Calculated properties

The band of the torsion of CH3 bonded to N (mixed with the skeletal bend at Si bonded to two C, N and O; the higher in wavenumber of 2 such; one mode per cell) at the reacting site after the step O-H* + SiMe2(NMe2)2 → O-SiMe2(NMe2)* + HNMe2 on hydroxylated (-111)-oriented monoclinic HfO₂ surface with 2.3 × 10¹⁴ terminal and 2.3 × 10¹⁴ bridging OH per cm² (1.3 nm² surface cell) was studied in rev-vdW-DF2 (remark: not checked against measurements; the product may have lower forms), where its infrared intensity (per cell, field normal to the surface) equals 0.0 km/mol.

Within r2SCAN+rVV10, the removal of one surface atom as NH3(g) on rearranged NH₂- and NH-terminated amorphous Si₃N₄ surface at an adsorbed HF coverage of 3.4 nm⁻² (1.16 nm² supercell) (remark: not checked against measurements; a rebuilt layer, which a real surface needn't reach; an upper bound; one patch of a glass that a learned potential made) is found to have a removal energy (at the easiest site found, with any ligands taken from the surface) of 1.52 eV.

The reaction Al-O + CH3OH → Al-OCH3 + H-O of one molecule with one Al-O bond in amorphous Al2O3 (at one 1.81 Å bond picked as typical, with the attacked Al bonded to 4 O, and the leaving O to 4 Al at angles of 105°, 106° and 109° to the bond) was studied in PBE0-D3(BJ) on r2SCAN+rVV10 geometries (remark: a learned potential made the glass; a higher saddle may lie on the way), where its calculated gap of the cell at Γ (at the transition state) equals 6.00 eV.

Within rev-vdW-DF2, ring fragment cyclo[C(CH₂CH₃)(SiCl)CHCHCHCH] adsorbed on the Si-terminated NiSi₂(111) facet is found to have a net Bader charge on the adsorbate of -0.97 e, a work function change on adsorption (one adsorbate per 1.15 nm²) of -0.32 eV and a highest harmonic wavenumber of the adsorbate of 3097 cm-1.

Within PBEsol, the surface step with line direction [1-10] on the (110) plane of Mo (molybdenum) [Im-3m, #229] (stepped (9 9 -2) face without reconstruction, monolayer steps, 14.1 Å terrace width, 13-coordinate Mo atom counting bonds up to 3.25 Å) is found to have an outward displacement from the bulk site (normal to the vicinal surface) of 0.06 Å, a mean change in its bond lengths from the bulk of -0.8 % and a centre of its occupied d states (relative to the Fermi level) of -2.69 eV.

(benzene)(1,3-cyclohexadiene)ruthenium adsorbed on a full inhibitor layer of bis(dimethylamino)dimethylsilane (bound by SiMe2(NMe2)2 → SiC4H12N* + C2H6N*; 1.1 per nm²) on bare TiN(100) (1.78 nm² cell) was studied in r2SCAN+rVV10 (remark: its electronic state is in doubt), where its shortest distance from the molecule's H to the surface's Ti equals 2.81 Å, its height of the precursor's Ru above the undisturbed layer's top heavy atom equals 2.8 Å and its net Bader charge of the adsorbed molecule equals -0.03 e.

Within optB88-vdW//r2SCAN+rVV10, the reaction Ru(C6H6)(chd) → Ru(chd)* + C6H6* (Ru(C6H6)(chd) = (benzene)(1,3-cyclohexadiene)ruthenium) at a full inhibitor layer of (dimethylamino)trimethylsilane (bound by SiMe3(NMe2) → SiC5H14N* + ½ H2; 1.9 per nm²) on bare ruthenium(0001) (surface cell area 1.57 nm²) (remark: not checked against measurements; the inhibitors move aside, over an unknown barrier) is found to have a reaction energy (from the separated reactants to the adsorbed products) of -0.96 eV.

Vacancy-mediated Ni diffusion in Ti₂N (dititanium nitride) [P4₂/mnm, #136] (replacing titanium, with a titanium-site vacancy as its partner) was studied in PBEsol on r2SCAN geometries (remark: not checked against measurements), where its solute-vacancy binding energy (positive if they attract) equals 0.53 eV.